Compound & System & Method & Remark & Result \\
\hline
reaction Ru(C2H5)Cp(CO)2* → Ru(CH3CH)Cp(CO)2* + H* on Ru(0001) precovered with 3.1 C2H5 per nm² & in-plane cell area 1.59 nm² & RPBE//rev-vdW-DF2 & the barrier may be too high, as the path starts above the reactants' lowest state & energy of the transition state relative to the gas-phase reactant 1.06 eV; energy of the transition state less that on the clean surface, both relative to the gas 0.94 eV \\
the reaction HCOOH* → HCOO* + H* on Mo(110) precovered with 5.3 Br per nm² & 1.12 nm² cell & rev-vdW-DF2 & this method missed its lab check on clean surfaces' barriers; the layer rearranges into a higher form than its reference, and a lower one may exist; any barrier to entering the layer is left out & energy of the transition state relative to the gas-phase reactant -0.57 eV \\
reaction Ir(MeCp)(chd)* → Ir(cyclo[C(CH2)CHCHCHCH])(chd)* + H* on Ir(111) precovered with 3.7 NH per nm² & 1.61 nm² cell, chd: 1,3-cyclohexadiene & RPBE//rev-vdW-DF2 & the search may have missed a lower arrangement of the layer; any barrier to entering the layer is left out & energy of the transition state relative to the gas-phase reactant 1.67 eV \\
dissociation of adsorbed HCOOH into adsorbed HCOO and H on Rh(111) with 1.9 preadsorbed Cp ligands per nm² & in-plane cell area 1.57 nm² & rev-vdW-DF2 & this method missed its lab check on clean surfaces' barriers; any barrier to entering the layer is left out & energy of the transition state relative to the gas-phase reactant -0.46 eV \\